Simulation summary

With r2SCAN, we obtain for RuMg$_2$O$_4$ (P4$_1$22, tetragonal) an rms vibrational amplitude of magnesium in the c direction at 298 K of 0.073 Å, a u$_{rms}$,⊥c(Mg, 298 K) of 0.070 Å, an rms vibrational amplitude of ruthenium in the c direction at 298 K of 0.055 Å, a u$_{rms}$,⊥c(Ru, 298 K) of 0.056 Å, an rms vibrational amplitude of oxygen in the c direction at 298 K of 0.073 Å and a u$_{rms}$,⊥c(O, 298 K) of 0.072 Å.
Calculations on BiAlNi$_2$Zr$_2$ (I$\bar{4}$2d, tetragonal) (T/K = 300) with r2SCAN yield a phonon thermal conductivity in the a direction inside one 100 nm grain of 5.3 W m-1 K-1, a κ$_L$ along b in a single 100 nm grain of 5.3 W m-1 K-1 and a grain-interior phonon thermal conductivity parallel to c at 100 nm grain size of 3.9 W m-1 K-1.